Calculated properties

## short-circuited SrIrO₃/BaTiO₃/SrIrO₃ (001) capacitor with a tetragonal P4mm film and SrO-terminated electrodes, 17 cation planes thick, ending in TiO2, cubic perovskite SrIrO3 strained to fit the film, abrupt single-domain model
r2SCAN+rVV10 results
remark: this method missed its lab check; includes any change in the interface's bonding
ΔφBn on switching P from pointing toward the electrode to pointing away from it: 0.63 eV
electron barrier change ΔΦn upon switching, scaled to the thick-film limit (polarization away from the electrode minus toward it): 0.87 eV
effective screening length λ_eff: 0.112 Å

## a shorted capacitor of wurtzite Al0.75Sc0.25N (0001) between N-ended ZrN(111) electrodes, 8 cation planes thick, ordered alloy with zigzag chains of the rarer cation, rock-salt ZrN strained to fit the film, single domain
PBEsol on r2SCAN+rVV10 geometries results
remark: the same calculation in r2SCAN+rVV10 missed its lab check; an electrode reconstructed; an interface reacted; includes any change in the interface's bonding
ΔφBn on switching P from pointing toward the electrode to pointing away from it: 0.50 eV

## MFM capacitor at 0 V (ferroelectric: tetragonal P4mm KNbO₃ (001), both electrodes: Al (001)), 17 cation planes thick, ending in NbO2, fcc Al strained to fit the film, abrupt single-domain model
LDA on r2SCAN+rVV10 geometries results
remark: the same calculation in r2SCAN+rVV10 missed its lab check; sensitive to the k-mesh; carriers spilled into the film in r2SCAN+rVV10, so barriers and fields reflect a pinned band edge, not the interface; includes any change in the interface's bonding
ΔφBn on switching P from pointing toward the electrode to pointing away from it: -0.03 eV

## wurtzite Al₀.₆₇Sc₀.₃₃N(0001) film sandwiched between two Ir(110) electrodes under short-circuit boundary conditions, 8 cation planes thick, ordered alloy with zigzag chains of the rarer cation, fcc Ir strained to fit the film, abrupt single-domain model
PBEsol on r2SCAN+rVV10 geometries results
remark: the same calculation in r2SCAN+rVV10 missed its lab check; includes any change in the interface's bonding
ΔφBn on switching P from pointing toward the electrode to pointing away from it: 0.58 eV

## TiN/o-Hf₀.₅Zr₀.₅O₂/TiN stack in short circuit ((001)-oriented Pca2_1 film, Ti-terminated (111) electrodes), 8 cation planes thick, ordered alloy, at -1% biaxial strain, rock-salt TiN strained to fit the film, abrupt single-domain model, polarization counted from cubic fluorite
spin-polarized r2SCAN+rVV10 on geometries relaxed without spin results
remark: the same calculation in r2SCAN+rVV10 missed its lab check; includes any change in the interface's bonding
ΔφBn on switching P from pointing toward the electrode to pointing away from it: 0.10 eV

## shorted MIM capacitor with a wurtzite AlN(0001) layer and SrIrO₃(001) electrodes (SrO termination), 8 cation planes thick, cubic perovskite SrIrO3 strained to fit the film, abrupt single-domain model
RPBE on r2SCAN+rVV10 geometries results
remark: the same calculation in r2SCAN+rVV10 missed its lab check; an electrode reconstructed; carriers spilled into the film in r2SCAN+rVV10, so barriers and fields reflect a pinned band edge, not the interface; includes any change in the interface's bonding
ΔφBn on switching P from pointing toward the electrode to pointing away from it: 2.83 eV

## shorted thin-film capacitor of wurtzite-structured Al₀.₆₇Sc₀.₃₃N(0001) with Al-terminated CoAl(001) as top and bottom electrodes, 8 cation planes thick, ordered alloy with zigzag chains of the rarer cation, CsCl-type CoAl strained to fit the film, abrupt single-domain model
r2SCAN+rVV10 results
remark: this method missed its lab check; sensitive to spin; includes any change in the interface's bonding
ΔφBn on switching P from pointing toward the electrode to pointing away from it: -0.91 eV
electron barrier change ΔΦn upon switching, scaled to the thick-film limit (polarization away from the electrode minus toward it): -0.85 eV
effective screening length λ_eff: -0.035 Å

## orthorhombic (Pca2_1) Hf₀.₅Zr₀.₅O₂(001) ferroelectric capacitor with Mo(110) electrodes at zero bias, 8 cation planes thick, ordered alloy, at -2% biaxial strain, bcc Mo strained to fit the film, abrupt single-domain model, polarization counted from cubic fluorite
PBEsol with a finer k-mesh on r2SCAN+rVV10 geometries results
remark: the same calculation in r2SCAN+rVV10 missed its lab check; includes any change in the interface's bonding
ΔφBn on switching P from pointing toward the electrode to pointing away from it: -0.05 eV

## a shorted capacitor of wurtzite Al0.67Sc0.33N (0001) between B-ended ZrB2(0001) electrodes, 8 cation planes thick, ordered alloy with zigzag chains of the rarer cation, AlB2-type ZrB2 strained to fit the film, abrupt single-domain model
LDA on r2SCAN+rVV10 geometries results
remark: the same calculation in r2SCAN+rVV10 missed its lab check; includes any change in the interface's bonding
ΔφBn on switching P from pointing toward the electrode to pointing away from it: -0.99 eV

## a shorted capacitor of polar (Pca21) HfO2 (001) between CoAl(110) electrodes, 8 cation planes thick, CsCl-type CoAl strained to fit the film, abrupt single-domain model, polarization counted from cubic fluorite
spin-polarized r2SCAN+rVV10 on geometries relaxed without spin results
remark: the same calculation in r2SCAN+rVV10 missed its lab check; the electrode is strained by up to 7.3%; includes any change in the interface's bonding
ΔφBn on switching P from pointing toward the electrode to pointing away from it: -1.02 eV

## wurtzite ZnO(0001) sandwiched between short-circuited Ru(0001) electrodes, 8 cation planes thick, hcp Ru strained to fit the film, abrupt single-domain model
PBEsol on r2SCAN+rVV10 geometries results
remark: the same calculation in r2SCAN+rVV10 missed its lab check; carriers spilled into the film in r2SCAN+rVV10, so barriers and fields reflect a pinned band edge, not the interface; includes any change in the interface's bonding
ΔφBn on switching P from pointing toward the electrode to pointing away from it: -0.90 eV

## wurtzite Al₀.₆₇Sc₀.₃₃N(0001) film sandwiched between two Pt(111) electrodes under short-circuit boundary conditions, 8 cation planes thick, ordered alloy with zigzag chains of the rarer cation, fcc Pt strained to fit the film, abrupt single-domain model, with 2/3 N added for each outermost cation at its top interface, at the top electrode
spin-polarized r2SCAN+rVV10 on geometries relaxed without spin results
remark: the same calculation in r2SCAN+rVV10 missed its lab check; an electrode reconstructed; includes any change in the interface's bonding
ΔφBn on switching P from pointing toward the electrode to pointing away from it: 0.11 eV

## a shorted capacitor of wurtzite AlN (0001) between IrAl(110) electrodes, 8 cation planes thick, CsCl-type IrAl strained to fit the film, abrupt single-domain model
r2SCAN+rVV10 results
remark: this method missed its lab check; the electrode is strained by up to 5.8%; sensitive to the k-mesh; includes any change in the interface's bonding
ΔφBn on switching P from pointing toward the electrode to pointing away from it: -0.04 eV
electron barrier change ΔΦn upon switching, scaled to the thick-film limit (polarization away from the electrode minus toward it): -0.04 eV
effective screening length λ_eff: -0.001 Å

## orthorhombic (Pca2_1) HfO₂(001) ferroelectric capacitor with Ta(110) electrodes at zero bias, 8 cation planes thick, bcc Ta strained to fit the film, abrupt single-domain model, polarization counted from cubic fluorite
PBEsol on r2SCAN+rVV10 geometries results
remark: the same calculation in r2SCAN+rVV10 missed its lab check; includes any change in the interface's bonding
ΔφBn on switching P from pointing toward the electrode to pointing away from it: -0.45 eV

## a shorted capacitor of wurtzite Al0.67Sc0.33N (0001) between SrO-ended SrMoO3(001) electrodes, 8 cation planes thick, ordered alloy with zigzag chains of the rarer cation, cubic perovskite SrMoO3 strained to fit the film, abrupt single-domain model
PBEsol on r2SCAN+rVV10 geometries results
remark: the same calculation in r2SCAN+rVV10 missed its lab check; an electrode reconstructed; sensitive to spin; carriers spilled into the film in r2SCAN+rVV10, so barriers and fields reflect a pinned band edge, not the interface; includes any change in the interface's bonding
ΔφBn on switching P from pointing toward the electrode to pointing away from it: 2.37 eV

## a shorted capacitor of wurtzite GaN (0001) between C-ended TaC(111) electrodes, 8 cation planes thick, rock-salt TaC strained to fit the film, single domain
PBEsol on r2SCAN+rVV10 geometries results
remark: the same calculation in r2SCAN+rVV10 missed its lab check; an interface reacted; includes any change in the interface's bonding
ΔφBn on switching P from pointing toward the electrode to pointing away from it: -0.79 eV